Relaxed structures from a DFT study of interstitial O near the interface of SiO2 on 4H-SiC(11-20)

They can include metastable forms and reference structures, such as a clean host or a free molecule. Learned potentials proposed many of the starting structures, and made any amorphous part.

A periodic cell (C80H4O58Si106), relaxed in HSE06:
248
Lattice="10.6618 0 0 0 10.0772 0 0.455 0.5969 26.1351" pbc="T T T"
C 8.118 2.167 0.503
Si 2.811 0.173 0.64
C 2.831 2.09 0.599
Si 6.423 7.671 0.585
C 6.435 9.576 0.62
Si 8.136 0.267 0.712
Si 9.891 5.397 0.728
C 4.591 7.115 0.662
C 10.06 7.261 0.74
Si 1.025 2.656 0.772
Si 6.329 2.712 0.757
C 0.902 4.554 0.758
Si 4.506 5.223 0.752
C 1.094 9.536 0.763
C 6.211 4.554 0.911
Si 1.184 7.695 0.901
Si 9.022 2.763 2.121
Si 0.134 0.196 2.228
Si 5.456 0.168 2.163
Si 3.692 2.696 2.192
C 9.022 4.653 2.226
C 7.283 7.13 2.183
Si 3.738 7.738 2.248
Si 9.053 7.799 2.228
C 3.683 9.637 2.205
C 9.022 9.688 2.225
C 0.119 2.08 2.262
C 5.457 2.05 2.255
C 3.619 4.574 2.268
Si 1.871 5.181 2.292
Si 7.25 5.254 2.283
C 1.992 7.052 2.375
C 2.79 2.076 3.743
C 8.135 2.111 3.707
Si 6.385 7.744 3.74
C 6.365 9.63 3.719
Si 2.805 0.186 3.751
Si 8.132 0.217 3.752
Si 1.009 2.7 3.794
Si 6.351 2.701 3.77
C 0.992 4.58 3.822
C 6.342 4.589 3.791
Si 4.561 5.215 3.772
Si 9.898 5.236 3.785
C 4.618 7.115 3.772
C 9.919 7.137 3.776
Si 1.042 7.738 3.821
C 1.032 9.628 3.766
Si 0.136 0.183 5.306
Si 5.469 0.179 5.277
C 0.126 2.073 5.324
C 5.465 2.073 5.306
Si 3.685 2.697 5.289
Si 9.015 2.709 5.281
C 3.684 4.588 5.317
C 9.01 4.596 5.313
Si 1.908 5.217 5.333
Si 7.235 5.221 5.319
C 1.926 7.113 5.345
C 7.255 7.117 5.293
Si 3.705 7.736 5.303
Si 9.026 7.749 5.307
C 3.694 9.626 5.292
C 9.016 9.641 5.294
Si 2.802 0.178 6.833
Si 8.13 0.184 6.833
C 2.796 2.072 6.83
C 8.127 2.078 6.829
Si 6.35 2.697 6.845
Si 4.577 5.216 6.849
Si 9.908 5.221 6.847
C 4.588 7.111 6.838
C 9.916 7.118 6.845
Si 6.362 7.737 6.831
C 1.024 9.627 6.847
C 6.355 9.626 6.826
Si 1.018 2.697 6.858
C 1.021 4.586 6.867
C 6.352 4.587 6.856
Si 1.032 7.738 6.864
C 5.461 2.07 8.387
C 10.79 2.073 8.402
Si 3.683 2.692 8.37
Si 9.015 2.697 8.376
C 3.691 4.581 8.387
C 9.022 4.586 8.382
Si 1.916 5.214 8.398
Si 7.247 5.215 8.385
C 1.922 7.11 8.396
C 7.253 7.111 8.372
Si 3.699 7.731 8.371
Si 9.027 7.737 8.38
C 3.688 9.62 8.374
C 9.017 9.626 8.374
Si 5.464 10.252 8.371
Si 10.794 10.256 8.386
C 2.79 2.062 9.9
C 8.122 2.07 9.918
Si 1.016 2.693 9.946
Si 6.347 2.691 9.93
C 1.031 4.581 9.939
C 6.362 4.58 9.927
Si 4.587 5.207 9.921
Si 9.918 5.213 9.914
C 4.594 7.101 9.897
C 9.925 7.108 9.915
Si 1.035 7.734 9.928
Si 6.369 7.731 9.908
C 1.016 9.626 9.928
C 6.349 9.621 9.914
Si 2.795 10.246 9.913
Si 8.126 10.251 9.911
Si 3.671 2.68 11.43
C 9.037 4.58 11.449
C 7.283 7.106 11.441
Si 3.708 7.714 11.426
C 9.01 9.623 11.448
C 5.448 2.067 11.476
C 10.776 2.082 11.509
Si 9.005 2.692 11.457
C 3.699 4.563 11.458
Si 1.933 5.211 11.473
Si 7.26 5.208 11.458
C 1.933 7.105 11.459
Si 9.054 7.736 11.453
C 3.682 9.604 11.453
Si 5.446 10.252 11.451
Si 10.786 10.259 11.469
C 2.738 2.032 12.91
C 4.653 7.035 12.899
C 8.089 2.045 12.992
Si 6.333 2.683 13.033
C 1.085 4.62 13.046
C 6.382 4.568 13.014
Si 4.601 5.157 13
Si 9.953 5.228 12.963
C 9.957 7.111 12.999
Si 1.077 7.742 13.01
Si 6.387 7.738 12.954
C 1.003 9.618 13.005
C 6.308 9.628 12.988
Si 2.771 10.229 12.988
Si 8.088 10.224 12.98
Si 1.02 2.721 13.059
Si 3.574 2.59 14.43
Si 8.982 2.725 14.441
Si 3.862 7.678 14.398
C 9.04 4.605 14.473
Si 7.29 5.297 14.489
C 2.078 7.205 14.538
C 7.264 7.157 14.509
Si 9.025 7.696 14.523
C 3.719 9.52 14.491
C 8.991 9.553 14.461
Si 10.7 10.214 14.503
C 5.362 2.036 14.565
C 10.727 2.035 14.591
C 3.729 4.494 14.586
Si 1.995 5.324 14.593
Si 5.452 10.213 14.583
H 8.497 9.931 15.363
H 2.882 2.08 15.629
O 4.758 7.258 15.737
O 0.965 5.054 15.821
O 9.701 6.913 15.848
O 6.203 9.45 15.841
O 3.06 9.476 15.799
O 5.48 2.689 15.859
O 6.437 5.004 15.852
Si 10.02 5.305 15.906
O 0.562 9.463 15.856
O 8.467 2.333 15.968
O 0.345 2.425 15.982
Si 4.995 4.276 15.981
Si 6.293 7.804 15.989
Si 1.785 8.41 15.965
Si 9.701 2.795 16.942
O 9.616 4.414 17.214
O 4.386 4.595 17.432
O 1.653 7.643 17.374
O 6.905 7.457 17.471
O 9.708 2.055 18.348
Si 4.592 4.263 18.988
Si 1.716 7.765 18.977
Si 7.143 8.095 18.956
O 8.593 8.824 18.975
O 5.837 9.022 19.169
O 4.088 2.778 19.282
O 3.283 8.032 19.269
O 6.154 4.362 19.377
O 0.59 8.84 19.444
O 3.731 10.42 19.687
O 1.416 6.423 19.839
Si 9.339 2.082 19.916
O 3.758 5.275 19.904
Si 4.399 9.001 19.896
Si 9.783 9.15 20.038
O 7.799 2.478 20.146
O 1.767 2.005 20.25
Si 3.356 1.758 20.267
O 7.208 7.158 20.293
O 9.654 0.611 20.472
Si 6.923 3.722 20.651
O 10.202 3.145 20.759
Si 2.483 5.668 20.805
Si 1.028 2.947 21.334
O 7.8 4.903 21.324
O 1.753 4.383 21.43
O 9.564 8.316 21.415
O 4.62 8.607 21.442
Si 7.189 6.337 21.677
O 3.768 1.855 21.819
O 5.866 3.295 21.766
O 3.051 6.574 22.028
O 5.698 6.358 22.279
Si 4.412 7.352 22.433
Si 5.046 2.275 22.694
O 1.059 2.243 22.798
Si 8.979 8.397 22.906
O 5.933 0.984 23.006
O 8.119 6.926 23.009
O 7.959 9.596 23.133
O 8.133 2.049 23.927
O 4.398 7.905 23.933
Si 7.216 0.717 23.952
O 10.189 8.365 23.961
O 4.592 2.978 24.057
O 10.141 3.769 24.057
Si 0.918 3.08 24.177
O 7.809 4.62 24.171
O 2.257 3.984 24.334
Si 8.703 3.361 24.706
Si 7.965 6.154 24.853
Si 3.649 3.678 25.154
O 7.758 7.806 25.354
Si 3.974 8.37 25.413
Si 10.308 9.034 25.436
O 6.5 10.542 25.403
O 3.885 10.008 25.501
O 9.193 10.206 25.518
O 4.203 5.128 25.6
O 9.38 5.783 25.573
O 0.996 9.97 25.552
O 0.798 2.427 25.653
H 6.044 2.921 25.691
O 2.487 7.764 25.725
O 6.633 5.842 25.775
H 1.915 5.541 26.04

A periodic cell (C80H4O58Si106, charge -1, net moment 1 μB), relaxed in HSE06:
248
Lattice="10.6618 0 0 0 10.0772 0 0.455 0.5969 26.1351" pbc="T T T"
C 2.805 2.052 0.62
C 8.124 2.113 0.567
C 4.601 7.147 0.585
Si 2.772 0.155 0.654
Si 9.847 5.335 0.734
Si 6.438 7.685 0.698
C 6.427 9.569 0.663
Si 8.127 0.23 0.754
Si 1.005 2.627 0.783
Si 6.343 2.77 0.767
C 0.883 4.519 0.772
C 6.353 4.612 0.822
C 10.051 7.201 0.762
C 1.059 9.5 0.775
Si 1.172 7.659 0.893
Si 0.119 0.163 2.242
Si 5.448 0.163 2.174
Si 3.702 2.644 2.189
Si 9.011 2.737 2.154
Si 3.747 7.673 2.211
C 3.677 9.596 2.202
C 0.11 2.049 2.281
C 5.468 2.047 2.265
C 9.002 4.623 2.268
Si 1.869 5.155 2.273
Si 7.22 5.235 2.292
C 7.271 7.122 2.288
Si 9.047 7.758 2.251
C 9.015 9.649 2.261
C 3.575 4.466 2.435
C 1.996 7.019 2.368
C 8.128 2.086 3.739
C 6.351 9.621 3.746
Si 2.802 0.146 3.751
Si 8.123 0.194 3.772
C 2.789 2.036 3.758
Si 1.011 2.673 3.798
Si 6.346 2.688 3.785
C 0.995 4.555 3.829
C 6.349 4.574 3.828
Si 4.589 5.2 3.797
Si 9.892 5.21 3.797
C 4.616 7.093 3.774
C 9.924 7.108 3.799
Si 1.045 7.706 3.819
Si 6.38 7.735 3.79
C 1.029 9.597 3.777
Si 0.133 0.161 5.31
Si 5.462 0.168 5.29
C 0.124 2.053 5.334
C 5.459 2.059 5.326
Si 3.682 2.678 5.294
Si 9.012 2.691 5.294
C 3.684 4.569 5.341
C 9.012 4.578 5.337
Si 1.91 5.197 5.334
Si 7.239 5.207 5.338
C 7.256 7.104 5.335
Si 3.702 7.715 5.301
Si 9.027 7.73 5.32
C 3.69 9.604 5.302
C 9.014 9.621 5.313
C 1.926 7.092 5.352
Si 2.798 0.162 6.835
Si 8.127 0.17 6.842
C 2.793 2.057 6.841
C 8.123 2.064 6.845
C 4.588 7.096 6.845
C 6.351 9.615 6.841
Si 1.016 2.682 6.861
Si 6.346 2.685 6.855
C 1.021 4.571 6.875
C 6.352 4.574 6.876
Si 4.579 5.202 6.861
Si 9.909 5.206 6.857
C 9.918 7.102 6.861
Si 1.031 7.722 6.866
Si 6.361 7.726 6.85
C 1.021 9.611 6.856
C 5.456 2.061 8.398
C 10.786 2.062 8.409
Si 3.679 2.682 8.374
Si 9.011 2.688 8.383
C 3.689 4.571 8.399
C 9.021 4.576 8.394
Si 1.915 5.203 8.4
Si 7.246 5.207 8.395
C 1.922 7.099 8.401
C 7.253 7.102 8.389
Si 3.697 7.721 8.372
Si 9.027 7.727 8.386
C 3.685 9.61 8.38
C 9.014 9.616 8.384
Si 5.46 10.244 8.376
Si 10.79 10.246 8.387
C 2.785 2.055 9.905
C 8.117 2.064 9.925
Si 1.012 2.687 9.947
Si 6.342 2.686 9.934
C 1.029 4.575 9.944
C 6.36 4.574 9.937
Si 4.585 5.202 9.925
Si 9.917 5.207 9.918
C 4.593 7.096 9.9
C 9.925 7.102 9.921
Si 1.034 7.727 9.927
Si 6.367 7.726 9.913
C 1.013 9.619 9.931
C 6.346 9.616 9.919
Si 2.79 10.24 9.913
Si 8.122 10.246 9.914
Si 3.666 2.679 11.431
C 7.282 7.104 11.441
Si 3.706 7.712 11.424
Si 5.441 10.251 11.449
C 5.442 2.066 11.479
C 10.77 2.079 11.511
Si 9.001 2.69 11.458
C 3.696 4.561 11.461
C 9.034 4.578 11.453
Si 1.93 5.209 11.472
Si 7.258 5.207 11.46
C 1.932 7.103 11.458
Si 9.052 7.735 11.453
C 3.678 9.602 11.454
C 9.006 9.622 11.451
Si 10.781 10.257 11.467
C 2.732 2.034 12.91
C 4.652 7.036 12.896
Si 6.385 7.74 12.947
C 8.082 2.047 12.992
Si 6.328 2.687 13.031
C 1.081 4.622 13.044
C 6.379 4.57 13.014
Si 4.598 5.159 13
Si 9.951 5.231 12.961
C 9.957 7.114 12.995
Si 1.076 7.744 13.005
C 0.999 9.62 13.002
C 6.303 9.63 12.982
Si 2.765 10.232 12.984
Si 8.082 10.227 12.979
Si 1.014 2.724 13.057
Si 3.568 2.598 14.428
Si 8.976 2.734 14.436
Si 3.862 7.685 14.392
C 9.036 4.614 14.468
Si 7.286 5.304 14.486
C 2.079 7.209 14.526
C 7.263 7.164 14.492
Si 9.023 7.703 14.514
C 3.712 9.526 14.482
C 8.987 9.559 14.457
Si 10.695 10.221 14.498
C 5.355 2.045 14.558
C 10.72 2.042 14.587
C 3.725 4.5 14.582
Si 1.994 5.329 14.588
Si 5.443 10.224 14.568
H 8.496 9.934 15.362
H 2.878 2.088 15.629
O 4.765 7.274 15.726
O 6.433 5.01 15.846
O 0.961 5.062 15.813
O 9.702 6.925 15.836
O 0.561 9.472 15.846
O 3.056 9.478 15.79
O 6.201 9.472 15.819
O 5.475 2.694 15.854
Si 10.018 5.319 15.899
O 8.458 2.347 15.96
O 0.333 2.438 15.974
Si 4.991 4.282 15.981
Si 6.301 7.828 15.964
Si 1.779 8.411 15.953
Si 9.689 2.817 16.935
O 9.605 4.436 17.202
O 1.632 7.623 17.341
O 4.367 4.607 17.416
O 6.959 7.504 17.412
O 9.694 2.094 18.34
Si 1.696 7.816 18.943
Si 7.172 8.134 18.908
Si 4.554 4.32 18.99
O 8.589 8.929 18.964
O 5.839 9.025 19.125
O 3.262 8.105 19.193
O 3.99 2.873 19.323
O 0.589 8.926 19.348
O 6.116 4.356 19.363
O 3.768 10.502 19.556
O 3.735 5.39 19.845
O 1.383 6.488 19.821
Si 4.386 9.066 19.824
Si 9.329 2.15 19.914
Si 9.806 9.236 20.014
O 7.784 2.511 20.137
O 7.27 7.096 20.124
Si 3.336 1.768 20.267
O 1.742 1.985 20.268
O 9.68 0.694 20.461
O 10.207 3.225 20.728
Si 6.874 3.732 20.655
Si 2.464 5.731 20.776
Si 1.022 2.982 21.317
O 7.721 4.903 21.338
O 1.785 4.404 21.378
O 9.694 8.44 21.4
O 4.529 8.738 21.386
Si 7.17 6.393 21.584
O 5.81 3.258 21.743
O 3.771 1.773 21.818
O 5.622 6.473 22.033
O 3.003 6.655 21.987
Si 4.377 7.448 22.353
Si 5.034 2.239 22.706
O 8.116 7.004 22.742
O 1.051 2.278 22.778
Si 8.983 8.362 22.849
O 5.953 0.984 23.05
O 7.958 9.554 23.164
O 4.297 8.03 23.842
Si 7.232 0.661 23.991
O 8.203 1.946 24
O 10.145 8.309 23.972
O 4.558 2.961 24.057
O 10.101 3.727 24.067
Si 0.888 3.071 24.18
O 2.231 3.966 24.352
O 7.675 4.414 24.451
O 6.129 6.205 24.701
Si 8.726 3.259 24.809
Si 3.615 3.628 25.172
Si 7.667 5.853 25.336
Si 3.959 8.443 25.354
Si 10.261 8.951 25.448
O 6.486 10.472 25.434
O 3.833 10.071 25.47
O 9.335 5.635 25.622
O 0.943 9.921 25.575
O 9.149 10.121 25.574
O 0.787 2.398 25.655
O 4.086 5.066 25.728
O 7.822 7.589 25.684
O 2.502 7.779 25.72
H 6.012 2.879 25.766
H 1.878 5.507 26.044
Si 5.359 5.993 26.112

A periodic cell (C80H4O58Si106, charge -2), relaxed in HSE06:
248
Lattice="10.6618 0 0 0 10.0772 0 0.455 0.5969 26.1351" pbc="T T T"
Si 4.8 5.316 0.206
C 2.803 2.058 0.615
C 8.131 2.116 0.567
C 4.602 7.162 0.625
Si 2.778 0.163 0.658
Si 9.849 5.329 0.729
Si 6.424 7.679 0.699
C 6.429 9.573 0.669
Si 8.129 0.234 0.752
Si 1.009 2.635 0.782
Si 6.353 2.769 0.788
C 0.888 4.522 0.769
C 10.054 7.2 0.765
C 1.063 9.498 0.777
C 6.394 4.592 0.857
Si 1.178 7.655 0.901
Si 0.124 0.169 2.24
Si 5.441 0.178 2.175
Si 3.707 2.737 2.175
Si 9.02 2.744 2.152
C 3.684 4.57 2.235
Si 3.745 7.692 2.225
Si 9.048 7.759 2.25
C 3.675 9.612 2.212
C 0.115 2.053 2.283
C 5.461 2.055 2.274
C 9.02 4.627 2.28
Si 1.947 5.146 2.258
Si 7.24 5.23 2.311
C 7.277 7.122 2.293
C 9.019 9.652 2.259
C 1.998 7.027 2.379
Si 2.806 0.174 3.745
C 2.798 2.059 3.747
C 8.13 2.092 3.74
Si 4.56 5.19 3.724
C 6.354 9.627 3.746
Si 8.123 0.2 3.766
Si 1.023 2.689 3.791
Si 6.346 2.7 3.781
C 1.013 4.567 3.818
C 6.345 4.582 3.836
Si 9.918 5.214 3.792
C 4.617 7.101 3.782
C 9.93 7.116 3.802
Si 1.051 7.714 3.815
Si 6.377 7.737 3.785
C 1.034 9.607 3.779
Si 0.137 0.171 5.303
Si 5.463 0.177 5.284
C 0.128 2.062 5.333
C 5.461 2.067 5.328
Si 3.684 2.695 5.279
Si 9.017 2.7 5.287
C 3.693 4.581 5.325
C 9.017 4.587 5.336
Si 1.921 5.202 5.319
Si 7.238 5.214 5.33
C 7.259 7.111 5.338
Si 3.706 7.722 5.294
Si 9.029 7.735 5.314
C 3.692 9.614 5.303
C 9.017 9.628 5.313
C 1.93 7.1 5.356
Si 2.801 0.172 6.827
Si 8.129 0.178 6.835
C 2.796 2.066 6.838
C 8.126 2.071 6.845
Si 6.348 2.693 6.848
Si 4.58 5.208 6.84
Si 9.913 5.212 6.849
C 4.59 7.104 6.847
Si 6.363 7.732 6.844
C 6.353 9.622 6.842
Si 1.02 2.691 6.853
C 1.025 4.579 6.873
C 6.355 4.581 6.878
C 9.921 7.109 6.862
Si 1.035 7.729 6.859
C 1.024 9.618 6.856
C 5.458 2.067 8.399
C 10.788 2.069 8.408
Si 3.681 2.69 8.364
Si 9.013 2.694 8.375
C 3.693 4.578 8.395
C 9.024 4.583 8.394
Si 1.919 5.209 8.391
Si 7.248 5.213 8.389
C 1.925 7.106 8.402
C 7.255 7.108 8.39
Si 3.7 7.727 8.365
Si 9.029 7.733 8.38
C 3.687 9.617 8.38
C 9.017 9.622 8.384
Si 5.462 10.251 8.37
Si 10.793 10.252 8.38
C 2.787 2.061 9.904
C 8.119 2.069 9.924
Si 1.014 2.693 9.94
Si 6.344 2.691 9.928
C 1.032 4.581 9.942
C 6.362 4.58 9.937
Si 4.586 5.207 9.916
Si 9.919 5.212 9.911
C 4.595 7.101 9.901
C 9.927 7.108 9.921
Si 1.036 7.733 9.922
Si 6.369 7.731 9.908
C 1.015 9.625 9.931
C 6.348 9.622 9.919
Si 2.793 10.246 9.907
Si 8.124 10.251 9.908
Si 3.667 2.683 11.425
C 7.284 7.108 11.442
Si 3.708 7.716 11.42
Si 9.054 7.739 11.448
Si 5.443 10.255 11.445
C 5.443 2.07 11.479
C 10.772 2.084 11.51
Si 9.002 2.695 11.452
C 3.698 4.566 11.46
C 9.036 4.583 11.451
Si 1.932 5.213 11.466
Si 7.259 5.211 11.455
C 1.934 7.107 11.458
C 3.679 9.607 11.454
C 9.008 9.626 11.45
Si 10.784 10.262 11.463
C 2.733 2.038 12.909
C 4.653 7.039 12.896
Si 6.387 7.743 12.945
C 8.083 2.051 12.989
Si 6.329 2.69 13.027
C 1.083 4.625 13.043
C 6.38 4.574 13.014
Si 4.6 5.162 12.996
Si 9.952 5.235 12.957
C 9.959 7.117 12.995
Si 1.078 7.747 13.001
C 1 9.624 13.002
C 6.305 9.634 12.982
Si 2.767 10.235 12.981
Si 8.084 10.23 12.975
Si 1.015 2.727 13.053
Si 3.57 2.6 14.424
Si 8.977 2.737 14.43
Si 3.863 7.687 14.39
C 9.037 4.617 14.466
Si 7.285 5.306 14.485
C 2.08 7.211 14.526
C 7.264 7.166 14.494
Si 9.023 7.705 14.512
C 3.713 9.528 14.482
C 8.988 9.561 14.457
Si 10.697 10.222 14.496
C 5.357 2.046 14.556
C 10.72 2.044 14.586
C 3.727 4.502 14.583
Si 1.995 5.331 14.585
Si 5.445 10.225 14.566
H 8.497 9.936 15.361
H 2.882 2.091 15.627
O 4.765 7.276 15.726
O 6.432 5.011 15.846
O 0.962 5.063 15.811
O 9.702 6.926 15.835
O 0.563 9.472 15.846
O 3.057 9.479 15.791
O 6.201 9.473 15.82
O 5.477 2.694 15.853
Si 10.018 5.32 15.896
O 0.33 2.439 15.975
O 8.454 2.351 15.953
Si 4.991 4.281 15.983
Si 6.301 7.829 15.966
Si 1.78 8.411 15.953
Si 9.682 2.817 16.933
O 9.604 4.436 17.199
O 1.632 7.619 17.34
O 4.369 4.596 17.422
O 6.954 7.499 17.415
O 9.674 2.088 18.333
Si 1.7 7.793 18.947
Si 7.162 8.118 18.92
Si 4.553 4.29 18.995
O 8.589 8.896 18.976
O 5.835 9.023 19.123
O 3.27 8.074 19.188
O 3.989 2.837 19.307
O 6.115 4.326 19.363
O 0.59 8.9 19.352
O 3.746 10.468 19.562
O 1.391 6.462 19.818
Si 4.385 9.039 19.833
Si 9.323 2.135 19.913
O 3.734 5.353 19.856
Si 9.807 9.212 20.024
O 7.78 2.493 20.147
O 7.233 7.079 20.134
Si 3.331 1.744 20.267
O 1.738 1.972 20.267
O 9.683 0.677 20.444
O 10.205 3.213 20.712
Si 6.868 3.714 20.668
Si 2.464 5.706 20.789
Si 1.012 2.959 21.325
O 7.715 4.892 21.337
O 1.776 4.382 21.381
O 9.698 8.426 21.411
O 4.539 8.695 21.386
Si 7.157 6.378 21.605
O 5.795 3.241 21.743
O 3.773 1.746 21.811
O 3.001 6.636 21.993
O 5.617 6.439 22.071
Si 4.375 7.424 22.386
Si 5.031 2.21 22.713
O 8.103 7.01 22.741
O 1.011 2.243 22.773
Si 8.982 8.358 22.866
O 5.966 0.962 23.035
O 7.978 9.569 23.16
O 4.29 8.043 23.849
Si 7.24 0.666 24
O 8.185 1.968 24.003
O 10.087 3.726 24.05
O 10.149 8.303 23.978
O 4.542 2.906 24.06
Si 0.862 3.049 24.181
O 2.214 3.922 24.308
O 7.654 4.443 24.434
Si 8.706 3.294 24.812
O 6.043 6.187 24.868
Si 3.596 3.618 25.154
Si 7.6 5.851 25.386
Si 3.979 8.423 25.383
O 6.49 10.471 25.434
Si 10.261 8.949 25.459
O 3.842 10.058 25.486
O 4.039 5.069 25.623
O 9.311 5.624 25.638
O 0.941 9.922 25.576
O 9.148 10.123 25.568
O 0.765 2.4 25.663
O 7.815 7.597 25.681
O 2.507 7.775 25.728
H 6.025 2.89 25.778
H 1.885 5.496 26.035

A periodic cell (C80H4O58Si106, charge +1, net moment 1 μB), relaxed in HSE06:
248
Lattice="10.6618 0 0 0 10.0772 0 0.455 0.5969 26.1351" pbc="T T T"
C 8.117 2.167 0.503
Si 2.809 0.175 0.638
C 2.831 2.091 0.598
Si 6.421 7.672 0.584
C 6.434 9.577 0.619
Si 8.135 0.267 0.709
Si 4.506 5.225 0.748
Si 9.89 5.398 0.727
C 4.59 7.117 0.663
C 10.059 7.262 0.741
Si 1.024 2.658 0.772
Si 6.328 2.711 0.756
C 0.901 4.556 0.758
C 1.093 9.537 0.763
C 6.21 4.553 0.912
Si 1.182 7.696 0.9
Si 9.021 2.765 2.118
Si 0.133 0.198 2.225
Si 5.454 0.169 2.16
Si 3.691 2.698 2.188
C 9.021 4.654 2.228
C 7.281 7.132 2.185
Si 3.737 7.74 2.246
Si 9.052 7.8 2.226
C 3.681 9.639 2.206
C 9.021 9.689 2.225
C 0.118 2.082 2.263
C 5.456 2.051 2.257
C 3.618 4.576 2.268
Si 1.871 5.183 2.289
Si 7.25 5.255 2.281
C 1.991 7.053 2.377
Si 2.803 0.188 3.748
Si 8.131 0.218 3.749
C 2.789 2.077 3.744
C 8.134 2.113 3.709
Si 6.383 7.746 3.737
C 6.364 9.631 3.721
Si 1.008 2.702 3.791
Si 6.351 2.703 3.767
C 0.99 4.582 3.823
C 6.34 4.591 3.792
Si 4.56 5.217 3.768
Si 9.897 5.238 3.782
C 4.617 7.117 3.774
C 9.917 7.139 3.777
Si 1.04 7.74 3.818
C 1.031 9.63 3.767
Si 0.134 0.185 5.302
Si 5.468 0.181 5.273
C 0.124 2.075 5.326
C 5.463 2.075 5.308
Si 3.683 2.7 5.283
Si 9.015 2.712 5.276
C 3.683 4.59 5.318
C 9.008 4.598 5.315
Si 1.907 5.22 5.328
Si 7.234 5.223 5.314
C 1.925 7.115 5.347
C 7.254 7.119 5.295
Si 3.703 7.739 5.299
Si 9.024 7.751 5.303
C 3.693 9.628 5.293
C 9.015 9.643 5.296
Si 2.801 0.18 6.828
Si 8.129 0.186 6.829
C 2.794 2.075 6.831
C 8.125 2.081 6.831
Si 6.349 2.7 6.838
Si 4.576 5.219 6.842
Si 9.907 5.224 6.842
C 4.587 7.113 6.84
C 9.915 7.12 6.848
Si 6.361 7.74 6.826
C 1.023 9.63 6.849
C 6.354 9.629 6.829
Si 1.017 2.7 6.852
C 1.019 4.588 6.868
C 6.35 4.589 6.857
Si 1.03 7.741 6.86
C 5.458 2.072 8.388
C 10.787 2.076 8.404
Si 3.679 2.696 8.361
Si 9.014 2.701 8.369
C 3.689 4.585 8.388
C 9.02 4.589 8.385
Si 1.914 5.219 8.392
Si 7.247 5.22 8.376
C 1.921 7.114 8.399
C 7.252 7.114 8.375
Si 3.697 7.735 8.366
Si 9.027 7.74 8.375
C 3.688 9.623 8.377
C 9.016 9.629 8.377
Si 5.463 10.253 8.366
Si 10.793 10.259 8.381
C 2.784 2.065 9.899
C 8.12 2.072 9.923
Si 1.01 2.699 9.938
Si 6.349 2.697 9.912
C 1.029 4.585 9.942
C 6.361 4.583 9.928
Si 4.585 5.215 9.911
Si 9.918 5.218 9.908
C 4.595 7.106 9.9
C 9.925 7.112 9.918
Si 1.035 7.738 9.924
Si 6.369 7.733 9.904
C 1.016 9.63 9.931
C 6.351 9.624 9.919
Si 2.793 10.249 9.908
Si 8.128 10.252 9.908
Si 3.663 2.691 11.411
Si 7.264 5.214 11.444
C 7.285 7.107 11.445
Si 3.707 7.719 11.422
Si 5.447 10.245 11.448
C 5.437 2.065 11.472
C 10.772 2.085 11.517
Si 9.002 2.699 11.45
C 3.698 4.57 11.458
C 9.036 4.583 11.454
Si 1.93 5.22 11.466
C 1.934 7.111 11.463
Si 9.058 7.738 11.453
C 3.683 9.609 11.459
C 9.013 9.627 11.452
Si 10.789 10.261 11.467
C 2.744 2.039 12.906
C 4.655 7.045 12.905
C 8.068 2.041 13.012
Si 6.337 2.705 12.964
C 1.089 4.629 13.049
C 6.375 4.567 13.016
Si 4.6 5.172 12.986
Si 9.955 5.235 12.964
C 9.961 7.116 13.004
Si 6.395 7.73 12.958
Si 1.081 7.752 13.008
C 1.01 9.627 13.009
C 6.316 9.625 12.993
Si 2.776 10.234 12.987
Si 8.098 10.217 12.983
Si 1.009 2.733 13.058
Si 3.531 2.638 14.412
Si 3.876 7.682 14.41
Si 8.982 2.731 14.451
C 9.046 4.607 14.476
Si 7.304 5.29 14.487
C 7.266 7.145 14.518
C 2.09 7.227 14.542
Si 9.031 7.695 14.53
C 3.725 9.547 14.512
C 8.995 9.553 14.468
Si 10.705 10.218 14.506
C 5.366 2.011 14.648
C 10.727 2.039 14.59
C 3.733 4.508 14.587
Si 1.985 5.346 14.591
Si 5.5 10.171 14.597
H 8.509 9.933 15.374
H 2.902 2.092 15.631
O 4.767 7.243 15.745
O 5.502 2.665 15.837
O 6.45 4.949 15.846
O 0.97 5.067 15.823
O 3.074 9.494 15.803
Si 10.023 5.308 15.918
O 9.706 6.916 15.853
O 6.224 9.424 15.862
O 0.576 9.48 15.86
O 8.467 2.337 15.973
O 0.344 2.435 15.975
Si 4.976 4.318 15.985
Si 6.31 7.777 16.014
Si 1.791 8.423 15.981
Si 9.705 2.794 16.954
O 9.619 4.414 17.217
O 4.373 4.56 17.433
O 1.661 7.646 17.377
O 6.917 7.414 17.481
O 9.716 2.046 18.349
Si 4.584 4.255 19.009
Si 1.714 7.765 18.989
Si 7.148 8.07 18.973
O 8.593 8.804 18.973
O 5.837 8.993 19.151
O 4.05 2.783 19.289
O 3.278 8.041 19.268
O 6.152 4.343 19.363
O 0.583 8.836 19.439
O 3.769 10.423 19.683
O 1.415 6.417 19.838
Si 9.339 2.073 19.923
O 3.764 5.298 19.893
Si 4.407 8.992 19.901
Si 9.777 9.138 20.044
O 7.799 2.473 20.132
Si 3.348 1.742 20.281
O 1.756 1.963 20.26
O 7.208 7.142 20.305
O 9.644 0.6 20.47
Si 6.92 3.711 20.649
O 10.205 3.137 20.757
Si 2.484 5.662 20.808
Si 1.029 2.928 21.336
O 7.794 4.889 21.325
O 1.772 4.358 21.407
O 9.561 8.304 21.417
O 4.631 8.591 21.44
O 5.85 3.283 21.748
Si 7.188 6.321 21.694
O 3.759 1.845 21.83
O 3.048 6.567 22.03
O 5.694 6.341 22.287
Si 4.412 7.341 22.439
Si 5.043 2.269 22.697
O 1.055 2.237 22.803
Si 8.977 8.392 22.911
O 5.934 0.981 23.006
O 8.117 6.918 23.015
O 7.957 9.592 23.132
O 8.133 2.047 23.926
O 4.397 7.903 23.934
Si 7.216 0.714 23.953
O 10.189 8.361 23.962
O 4.595 2.983 24.056
O 10.139 3.769 24.056
Si 0.914 3.079 24.18
O 7.805 4.619 24.173
O 2.255 3.982 24.332
Si 8.701 3.36 24.704
Si 7.962 6.152 24.856
Si 3.648 3.68 25.152
O 7.757 7.804 25.356
Si 3.973 8.371 25.413
Si 10.308 9.034 25.436
O 6.499 10.541 25.403
O 3.885 10.009 25.5
O 9.192 10.204 25.517
O 4.198 5.13 25.601
O 9.376 5.78 25.577
O 0.995 9.971 25.552
O 0.794 2.428 25.657
H 6.041 2.919 25.693
O 2.487 7.764 25.727
O 6.626 5.841 25.776
H 1.913 5.542 26.039
